Simulation summary

## the reaction CHCCH* → CHC* + CH* on Si-terminated IrSi(011) (axes b < a < c)
rev-vdW-DF2 results
remark: this method missed its lab check
activation barrier from the adsorbed reactant: 1.97 eV

## the aqueous oxidation of the Si-Si bond of Si(SiH3)2(OH)-SiH3 (a cluster model of silicon) by H2O2, no further explicit waters, etchant at 1 mol/L, one-step oxidation
ωB97M-V/SMD//B3LYP-D4 results
remark: this method missed its lab check
electronic energy of the reactant complex relative to the separated reactants: -22.0 kJ/mol
electronic energy of the product complex relative to the separated reactants: -554.7 kJ/mol

## H2S adsorbed on fluorinated wurtzite ZnO(10-10), with 11.9 F per nm², coverage 0.75 per nm², intact
rev-vdW-DF2//r2SCAN+rVV10 results
remark: not checked against measurements; the surface is metastable, as it has a lower form; a bond of the surface opens
adsorption energy (negative if bound): -0.83 eV

## a shorted capacitor of wurtzite Al0.67Sc0.33N (0001) between Al(111) electrodes, 8 cation planes thick, ordered alloy with zigzag chains of the rarer cation, fcc Al strained to fit the film, abrupt single-domain model, with 1/3 F added for each outermost cation at its top interface
RPBE on r2SCAN+rVV10 geometries results
remark: not checked against measurements; an electrode reconstructed; such voltages were far off in lab checks, mostly with the wrong sign
built-in voltage (top electron barrier minus bottom, at zero displacement field): 0.30 V

## Ti on In's site with added H near the interface of amorphous Al2O3 on bixbyite In2O3(001), 3.7 Å into the bixbyite In2O3 from interface 1
DFT-r2SCAN results
remark: one site in one model; not checked against measurements
passivation reaction energy (negative if exothermic) exchanging atoms with H2 molecules (Fermi level at mid-gap of bixbyite In2O3): -0.72 eV

## a-InGaZnO (In:Ga:Zn = 1:1:2), Zn atom (bonded to 3 O; to 4 O without the defect; 1.69 Å from the defect) at an O vacancy (charge 0; the missing O was bonded to 2 In and 2 Zn; nearest metals Zn at 1.7 Å, In at 2.0 Å, In at 2.1 Å, Zn at 2.4 Å and In at 3.2 Å)
DFT-r2SCAN results
remark: not checked against measurements; a learned potential made the glass; with the core hole its sign may differ
initial-state Zn 1s binding-energy shift (relative to its element's mean in the defect-free film): 0.50 eV
initial-state Zn 1s binding-energy shift (relative to the same atom without the defect): 0.68 eV

## Pca2₁ ZrO2 with 3.12% Ca on cation sites, compensated by vacancies on 1.56% of O sites, (111) film with ε_xx = ε_yy = -2% in the film plane, one Zr31CaO63 SQS supercell, all polar units switched together via the tetragonal phase
DFT-PBEsol results
remark: not checked against measurements
switching barrier: 29.9 meV per formula unit
energy of the reversed state relative to the start, with the dopants left in place: 18.6 meV per formula unit
spontaneous polarization (half the charge switched along c): 52.2 μC/cm²

## the gas-phase dissociation CoOF⁻ → CoF + O⁻
ωB97M-V//ωB97X-D3(BJ) results
remark: not checked against measurements; unsure, as CCSD(T) disagrees; a ground state's spin is unsure; spin-contaminated
dissociation energy at 0 K: 5.42 eV

## baddeleyite-type hafnia, B_i, overall spin moment 0 μB when the defect charge is -1, 1 μB when it is -2
HISS results
remark: one charge is never the lowest (negative U); from an extrapolated curve; such values missed their lab check
relaxation energy (charge -2, from the geometry of charge -1): 1.52 eV
Huang Rhys factor (charge -2, from the geometry of charge -1): 39

## aqueous [Si(C6H6O7)(OH)3]⁻ ion, trigonal bipyramidal, singlet, ligand bound by 1 alcohol O and 1 carboxyl O, protonated at carboxyl O ×2; ligand, in any protonation state: citrate
ωB97M-V/SMD//B3LYP-D4 with 12 explicit outer waters results
total intrinsic atomic orbital charge on the outer waters: -0.11 e

## wurtzite AlN with Mg on 16.7% of the cation sites and Ta on 8.33% of the cation sites, (0001) film at +1% biaxial strain, one quasi-random Al36Mg8Ta4N48 cell, uniform polarization reversal through the layered hexagonal structure
HSE06 on r2SCAN+rVV10 geometries results
theoretical band gap (at the transition state): 1.52 eV

## clean α-Al2O3(0001) surface, F atom (bonded to Al of the surface) of reacted CF2 (split into CF (on Al and O) and F (on Al)), 0.73 nm⁻² coverage
PBEsol ΔSCF on r2SCAN+rVV10 geometries results
remark: its lab check passed, but had no case like this; other products may be lower
core-level F 1s binding energy (from the vacuum level of the adsorbate-free surface, calibrated to one measured line): 689.70 eV

## B2 ruthenium aluminide (Pm-3m, No. 221), Zr_Al
DFT-r2SCAN results
remark: not checked against measurements
isotropic principal value of the elastic dipole (positive if it expands the crystal): 11.8 eV

## clean Cu2O(111) with adsorbed Cl2, coverage 0.81 per nm², reacted: split into 2 × Cl (on Cu), 1 Cl-Cl bond opened
r2SCAN+rVV10 results
remark: the gap nearly closes, so it's sensitive to the cell and method; distant slab atoms move, so it may depend on the cell's size; the surface is metastable, as it has a lower form
nonlocal dispersion term of the adsorption energy: -0.21 eV

## CH3/γ-TiAl(110) (Al-terminated), slab cell with a surface area of 1.37 nm²
optB88-vdW//rev-vdW-DF2 results
remark: not checked against measurements; the surface itself rearranges; at best metastable in rev-vdW-DF2; may be far too high, as forms that rebuild the surface were set aside
mean adsorption energy per adsorbate (negative if bound) (12.4 per nm²): -1.70 eV

## SiCl3N(C(CH3)(NCH3))(CH3)_ad → SiCl2N(C(CH3)(NCH3))(CH3)_ad + Cl_ad on NiSi2(111) (Si termination)
harmonic transition-state theory on r2SCAN+rVV10//rev-vdW-DF2 results
remark: the same calculation in rev-vdW-DF2 missed its lab check on barriers; the saddle is mainly another motion than the bond's breaking
log10 of the backward rate constant in s⁻¹ (300 °C, per site at unit coverages): -1.9
log10 of the reaction probability per collision from the gas (300 °C): -4.0

## thermal ALD of CuAl2 on Al-terminated θ-CuAl2(001) from Cu(dmap)2, then AlH3(N(CH3)3), doses: 10 Pa for 2 s then 100 Pa for 10 s, with 5 s purges, dmap: 1-dimethylamino-2-propoxide
a mean-field microkinetic model on optB88-vdW//rev-vdW-DF2 (worse than guessing on published processes) results
remark: this model missed its lab check; the precursor already loosens a ligand as it lands; the model has no sink for the precursor's carbon, so any that stays limits growth; some by-products' volatility is assumed; saturation is unsure, as dense layers rebuild the surface; no growth of CuAl2, with solid Al2O3 favoured; that may be false, as this functional puts deposition too far uphill; the co-reactant alone keeps depositing its own metal
net Al growth per cycle (100 °C): 0.00 atoms/nm²
net Cu growth per cycle (100 °C): 0.00 atoms/nm²

## 4H-silicon carbide, P_C-Vac_C associate, 4H polytype, charge 0, spin 1/2, on the hexagonal site of C and the quasi-cubic site of C, about Cs symmetry, nucleus: Si with 4 C at 1.88 to 1.89 Å, 3.11 Å from the atom with the most spin, mean of 2 alike
DD-PBE0 on HSE06 geometries results
remark: this charge is never the stable one
net spin on the atom (in its Voronoi cell): 0.006 electrons

## bare W(110), reaction Zr(NMe2)4 → C8H23N4Zr* + H* (by C-H scission; Zr(NMe2)4 = tetrakis(dimethylamido)zirconium) at a full inhibitor layer of butanethiol (bound by BuSH → C4H9* + S* + ½ H2; 2.7 per nm²), less one molecule per cell,, 1.48 nm² cell, gas at 10 Pa
transition-state theory on rev-vdW-DF2//r2SCAN+rVV10 results
remark: not checked against measurements; assumes that the H is carried off; from a constrained structure, not a true saddle; its electronic state is in doubt; other bonds change too; the top may be a constrained point on the way into the layer; with estimated vibrations
log10 of the net rate per site in s⁻¹, ignoring competing reactions (150 °C): 2.4
log10 of the net rate per site in s⁻¹, ignoring competing reactions (250 °C): 0.6
log10 of the net rate per site in s⁻¹, ignoring competing reactions (350 °C): -0.6

## reaction Ni(iPr-amd)2* → Ni(CH3CH(CH2)NC(CH3)NCH(CH3)CH3)(iPr-amd)* + H* on Al/Ni-terminated NiAl(110) precovered with 7.3 CH3 per nm², 1.64 nm² cell, iPr-amd: N,N'-diisopropylacetamidinate
optB88-vdW//rev-vdW-DF2 results
remark: the same calculation in rev-vdW-DF2 missed its lab check on clean surfaces' barriers; the clean surface was searched harder than the layer; it binds differently on the clean surface
energy of the transition state less that on the clean surface, both relative to the gas: 1.74 eV

## an N vacancy near the interface of Si3N4 on the polar faces of Al0.25Ga0.75N, 5.3 Å into the amorphous Si3N4 from interface 2, the N face, (000-1), of Al0.25Ga0.75N against Si3N4, at a site bonded to 3 Si
HISS results
remark: one site in one model; includes a wider rearrangement of the stack; not converged with the cell's size; the same calculation in HSE06 missed its lab check
effective correlation energy U (charge +2): -0.15 eV

## amorphous In-Ga oxide (In:Ga = 3:1), In atom (bonded to 5 O; 2.59 Å from the defect) at interstitial H (charge +1; as a hydroxyl; nearest metals In at 2.6 Å, In at 2.6 Å, Ga at 2.8 Å, In at 2.8 Å and In at 3.2 Å)
LAK on r2SCAN geometries results
remark: such values missed their lab check, which had only other elements; a learned potential made the glass; includes a lasting rearrangement of the glass
quadrupole coupling C_Q of ¹¹⁵In: -113 MHz

## α-cristobalite SiO2(101) with 2.4 OSiMe3 and 2.4 OH per nm², etch step (*O)Si(CH3)3 + HF(g) + NH3(g) → (*O)SiF(CH3)2 + CH4(g) + NH3(g) (HF replacing CH3, with NH3 as the proton's relay), 1.63 nm² cell
HSE06-D3(BJ)//r2SCAN+rVV10 results
remark: r2SCAN+rVV10 missed its lab check on barriers; a higher saddle may lie on the way
activation barrier (from the adsorbed state): 2.25 eV
transition-state energy (relative to the separated reactants): 0.83 eV
reverse barrier (from the adsorbed products): 3.20 eV

## bare Cu(111), reaction [C8H17S]* + Ru(tmm)(CO)3 → [C8H17S]Ru(tmm)(CO)2* + CO (Ru(tmm)(CO)3 = tricarbonyl(trimethylenemethane)ruthenium) at a full inhibitor layer of 1-octanethiol (bound by OctSH → C8H17S* + ½ H2; 6.1 per nm²), 1.48 nm² cell
rev-vdW-DF2//r2SCAN+rVV10 results
remark: not checked against measurements; from a constrained structure, not a true saddle
transition-state energy (relative to the separated reactants): 9.25 eV
activation barrier (from the adsorbed state): 9.53 eV